When HfTaAl2 (Cmmm) is calculated with SevenNet-0 (machine-learned potential) (remark: doubtful: it relaxed to a cell whose proportions differ from the given one's by over 8%), the atomic volume is 17.6 A^3/atom.

When SrInSiH (No. 156) is calculated with DFT (PBEsol), the atomic volume is 20.4 A^3/atom.